Task: estimate the r²SCAN result for Y/V co-substituted Pca2₁ ZrO2 (Y on 9.38% of cation sites, V on 9.38% of cation sites) (cell and ions relaxed to zero stress, single Zr26Y3V3O64 SQS cell) (remark: not checked against measurements; the polar phase is strongly distorted; uncertain, as one strain is very soft).
Answer: arithmetic mean of the Voigt and Reuss bulk moduli 153 GPa and Hill-averaged shear modulus 47 GPa

Task: estimate the GGA-PBEsol result for polar orthorhombic (Pca21) ZrO2 with Si on 3.12% of the cation sites (stress-free, one quasi-random Zr31SiO64 cell) (remark: not checked against measurements).
Answer: arithmetic mean of the Voigt and Reuss bulk moduli 189 GPa and Hill-averaged shear modulus 91 GPa

Q: What does DFT-LDA give for vacancy-compensated Er-doped Pca2₁ HfO2, Er on 6.25% of cation sites and vacancies on 1.56% of O sites (cell and ions relaxed to zero stress, single Hf30Er2O63 SQS cell) (remark: not checked against measurements)?
A: The arithmetic mean of the Voigt and Reuss bulk moduli is 231 GPa and the Hill-averaged shear modulus is 110 GPa.

Q: What does r2SCAN+rVV10 give for HfO2 in the tetragonal P42/nmc structure with Cd replacing 6.25% of the cations, charge-balanced by vacancies on 3.12% of the O sites (cell and ions relaxed to zero stress, single Hf30Cd2O62 SQS cell) (remark: not checked against measurements; the tetragonal cell is distorted, and is tetragonal only on average)?
A: The arithmetic mean of the Voigt and Reuss bulk moduli is 224 GPa and the Hill-averaged shear modulus is 88 GPa.

Q: What does r2SCAN+rVV10 give for La,Ge-codoped polar orthorhombic (Pca2_1) Hf0.5Zr0.5O2 with La on 12.5% and Ge on 6.25% of the cation sites and compensating vacancies on 3.12% of the O sites (cell and ions relaxed to zero stress, single Hf13Zr13La4Ge2O62 SQS cell) (remark: not checked against measurements)?
A: The arithmetic mean of the Voigt and Reuss bulk moduli is 184 GPa and the Hill-averaged shear modulus is 74 GPa.

Task: estimate the r²SCAN result for oxygen-deficient, lanthanum-doped ZrO2 in the polar Pca21 structure (compensating vacancies on 1.56% of O sites, dopants on 6.25% of cation sites and filling adjacent cation layers one by one along the c axis) (Zr30La2O63 supercell, cell shape and volume relaxed to zero stress) (remark: not checked against measurements).
Answer: arithmetic mean of the Voigt and Reuss bulk moduli 186 GPa and Hill-averaged shear modulus 95 GPa

Q: What does r2SCAN+rVV10 give for Sc:HfO2, tetragonal P42/nmc, 6.25% cation-site substitution with 1.56% compensating and 3.12% additional uncompensated O-site vacancies (cell and ions relaxed to zero stress, single Hf30Sc2O61 SQS cell) (remark: not checked against measurements; the tetragonal cell is distorted, and is tetragonal only on average)?
A: The arithmetic mean of the Voigt and Reuss bulk moduli is 201 GPa and the Hill-averaged shear modulus is 78 GPa.

Task: estimate the r2SCAN+rVV10 result for nitrogen-doped polar orthorhombic HfO2 (space group Pca2_1), N on 6.25% of anion sites, compensating V_O on 3.12% of O sites (Hf32O58N4 supercell, cell shape and volume relaxed to zero stress) (remark: not checked against measurements).
Answer: arithmetic mean of the Voigt and Reuss bulk moduli 230 GPa and Hill-averaged shear modulus 109 GPa

Q: What does GGA-PBEsol give for Gd/Nb co-substituted Pca2₁ HfO2 (Gd on 6.25% of cation sites, Nb on 6.25% of cation sites) (cell and ions relaxed to zero stress, single Hf28Gd2Nb2O64 SQS cell) (remark: not checked against measurements)?
A: The arithmetic mean of the Voigt and Reuss bulk moduli is 212 GPa and the Hill-averaged shear modulus is 107 GPa.

Task: estimate the r2SCAN+rVV10 result for P21/c ZrO2 co-doped with 6.25% Gd and 3.12% Si on the cation sublattice, charge-compensated by vacancies on 1.56% of O sites (cell and ions relaxed to zero stress, single Zr29Gd2SiO63 SQS cell) (remark: not checked against measurements).
Answer: arithmetic mean of the Voigt and Reuss bulk moduli 194 GPa and Hill-averaged shear modulus 71 GPa

Q: What does r2SCAN+rVV10 give for tetragonal (P42/nmc) ZrO2 with Co on 9.38% of the cation sites and compensating vacancies on 4.69% of the O sites (stress-free, one quasi-random Zr29Co3O61 cell) (remark: not checked against measurements)?
A: The arithmetic mean of the Voigt and Reuss bulk moduli is 193 GPa and the Hill-averaged shear modulus is 73 GPa.

Q: What does r2SCAN+rVV10 give for La/Nb co-substituted Pca2₁ Hf0.5Zr0.5O2 (La on 12.5% of cation sites, Nb on 12.5% of cation sites) (cell and ions relaxed to zero stress, single Hf12Zr12La4Nb4O64 SQS cell) (remark: not checked against measurements; uncertain, as one strain is very soft)?
A: The arithmetic mean of the Voigt and Reuss bulk moduli is 135 GPa and the Hill-averaged shear modulus is 84 GPa.

Q: What does r2SCAN+rVV10 give for (La, P) co-doped monoclinic HfO2 (P21/c) with 9.38% La and 9.38% P on the cation sites (cell and ions relaxed to zero stress, single Hf26La3P3O64 SQS cell) (remark: not checked against measurements)?
A: The arithmetic mean of the Voigt and Reuss bulk moduli is 147 GPa and the Hill-averaged shear modulus is 69 GPa.

Q: What does r2SCAN+rVV10 give for praseodymium-doped HfO2, monoclinic P21/c polymorph, 6.25% cation-site substitution, 1.56% of O sites vacant as compensation (cell and ions relaxed to zero stress, single Hf30Pr2O63 SQS cell) (remark: not checked against measurements)?
A: The arithmetic mean of the Voigt and Reuss bulk moduli is 169 GPa and the Hill-averaged shear modulus is 96 GPa.

Q: What does r2SCAN+rVV10 give for tetragonal (P42/nmc) Hf0.5Zr0.5O2 with Sc on 12.5% of the cation sites and Nb on 12.5% of the cation sites (stress-free, one quasi-random Hf12Zr12Sc4Nb4O64 cell) (remark: not checked against measurements)?
A: The arithmetic mean of the Voigt and Reuss bulk moduli is 167 GPa and the Hill-averaged shear modulus is 45 GPa.

Task: estimate the r2SCAN+rVV10 result for vacancy-compensated Eu-doped Pca2₁ HfO2, Eu on 12.5% of cation sites and vacancies on 3.12% of O sites (cell and ions relaxed to zero stress, single Hf28Eu4O62 SQS cell) (remark: not checked against measurements).
Answer: arithmetic mean of the Voigt and Reuss bulk moduli 207 GPa and Hill-averaged shear modulus 91 GPa

Task: estimate the HSE result for vacancy-compensated Nd-doped Pca2₁ Hf0.5Zr0.5O2, Nd on 12.5% of cation sites and vacancies on 3.12% of O sites (cell and ions relaxed to zero stress, single Hf14Zr14Nd4O62 SQS cell) (remark: not checked against measurements).
Answer: arithmetic mean of the Voigt and Reuss bulk moduli 189 GPa and Hill-averaged shear modulus 86 GPa

Q: What does r2SCAN+rVV10 give for monoclinic (P21/c) Hf0.5Zr0.5O2 with Ta on 3.12% of the cation sites and N on 1.56% of the anion sites (stress-free, one quasi-random Zr16Hf15TaO63N cell) (remark: not checked against measurements)?
A: The arithmetic mean of the Voigt and Reuss bulk moduli is 188 GPa and the Hill-averaged shear modulus is 99 GPa.

Task: estimate the r2SCAN+rVV10 result for polar orthorhombic (Pca21) Hf0.5Zr0.5O2 with Ga on 6.25% of the cation sites and F on 3.12% of the anion sites (stress-free, one quasi-random Hf15Zr15Ga2O62F2 cell) (remark: not checked against measurements).
Answer: arithmetic mean of the Voigt and Reuss bulk moduli 202 GPa and Hill-averaged shear modulus 103 GPa

Task: estimate the HSE result for O-deficient orthorhombic Pca2_1 HfO2 with uncompensated vacancies on 4.69% of the O sites (Hf32O61 supercell, cell shape and volume relaxed to zero stress) (remark: not checked against measurements).
Answer: arithmetic mean of the Voigt and Reuss bulk moduli 210 GPa and Hill-averaged shear modulus 115 GPa

Q: What does DFT-LDA give for polar orthorhombic (Pca21) Hf0.5Zr0.5O2 with Er on 18.8% of the cation sites and compensating vacancies on 4.69% of the O sites (stress-free, one quasi-random Hf13Zr13Er6O61 cell) (remark: not checked against measurements; the polar phase is strongly distorted; a more distorted form of the stress-free polar phase is lower)?
A: The arithmetic mean of the Voigt and Reuss bulk moduli is 202 GPa and the Hill-averaged shear modulus is 87 GPa.

Task: estimate the r2SCAN+rVV10 result for (In, Ta) co-doped monoclinic HfO2 (P21/c) with 3.12% In and 3.12% Ta on the cation sites (cell and ions relaxed to zero stress, single Hf30InTaO64 SQS cell) (remark: not checked against measurements).
Answer: arithmetic mean of the Voigt and Reuss bulk moduli 189 GPa and Hill-averaged shear modulus 103 GPa

Q: What does r2SCAN+rVV10 give for polar orthorhombic Hf0.5Zr0.5O2 (space group Pca2_1) with 6.25% of the cations replaced by Gd and 3.12% of the anions replaced by F (cell and ions relaxed to zero stress, single Hf15Zr15Gd2O62F2 SQS cell) (remark: not checked against measurements)?
A: The arithmetic mean of the Voigt and Reuss bulk moduli is 213 GPa and the Hill-averaged shear modulus is 108 GPa.

Q: What does DFT-LDA give for polar orthorhombic (Pca21) ZrO2 with N on 1.56% of the anion sites and F on 1.56% of the anion sites (stress-free, Zr32O62NF cell) (remark: not checked against measurements)?
A: The arithmetic mean of the Voigt and Reuss bulk moduli is 226 GPa and the Hill-averaged shear modulus is 109 GPa.

Task: estimate the r²SCAN result for La/Ta co-substituted Pca2₁ Hf0.5Zr0.5O2 (La on 3.12% of cation sites, Ta on 3.12% of cation sites) (cell and ions relaxed to zero stress, single Hf15Zr15LaTaO64 SQS cell) (remark: not checked against measurements).
Answer: arithmetic mean of the Voigt and Reuss bulk moduli 203 GPa and Hill-averaged shear modulus 107 GPa

Task: estimate the r2SCAN+rVV10 result for the tetragonal polymorph of HfO2 (P42/nmc) with tin replacing 6.25% of the host cations (cell and ions relaxed to zero stress, single Hf30Sn2O64 SQS cell) (remark: not checked against measurements).
Answer: arithmetic mean of the Voigt and Reuss bulk moduli 165 GPa and Hill-averaged shear modulus 50 GPa

Task: estimate the r2SCAN+rVV10 result for m-Hf0.25Zr0.75O2 (space group P21/c) with uncompensated oxygen vacancies at 1.56% of oxygen sites (cell and ions relaxed to zero stress, single Zr24Hf8O63 SQS cell) (remark: not checked against measurements).
Answer: arithmetic mean of the Voigt and Reuss bulk moduli 164 GPa and Hill-averaged shear modulus 94 GPa

Task: estimate the GGA-PBEsol result for polar orthorhombic ZrO2 (space group Pca2_1) with 3.12% of the cations replaced by La and 1.56% of the anions replaced by F (cell and ions relaxed to zero stress, single Zr31LaO63F SQS cell) (remark: not checked against measurements).
Answer: arithmetic mean of the Voigt and Reuss bulk moduli 202 GPa and Hill-averaged shear modulus 99 GPa

Task: estimate the DFT-LDA result for vacancy-compensated Y-doped Pca2₁ Hf0.5Zr0.5O2, Y on 18.8% of cation sites and vacancies on 4.69% of O sites (cell and ions relaxed to zero stress, single Hf13Zr13Y6O61 SQS cell) (remark: not checked against measurements; the polar phase is strongly distorted; a more distorted form of the stress-free polar phase is lower).
Answer: arithmetic mean of the Voigt and Reuss bulk moduli 204 GPa and Hill-averaged shear modulus 87 GPa

Q: What does HSE give for In/Nb co-substituted Pca2₁ HfO2 (In on 12.5% of cation sites, Nb on 12.5% of cation sites) (cell and ions relaxed to zero stress, single Hf24In4Nb4O64 SQS cell) (remark: not checked against measurements)?
A: The arithmetic mean of the Voigt and Reuss bulk moduli is 174 GPa and the Hill-averaged shear modulus is 102 GPa.

Q: What does HSE give for polar o-Hf0.25Zr0.75O2 with 3.12% of the cations replaced by Ce (cell and ions relaxed to zero stress, single Zr24Hf7CeO64 SQS cell) (remark: not checked against measurements)?
A: The arithmetic mean of the Voigt and Reuss bulk moduli is 210 GPa and the Hill-averaged shear modulus is 109 GPa.

Task: estimate the r2SCAN+rVV10 result for Y,Si-codoped polar orthorhombic (Pca2_1) ZrO2 with Y on 6.25% and Si on 3.12% of the cation sites and compensating vacancies on 1.56% of the O sites (cell and ions relaxed to zero stress, single Zr29Y2SiO63 SQS cell) (remark: not checked against measurements).
Answer: arithmetic mean of the Voigt and Reuss bulk moduli 201 GPa and Hill-averaged shear modulus 90 GPa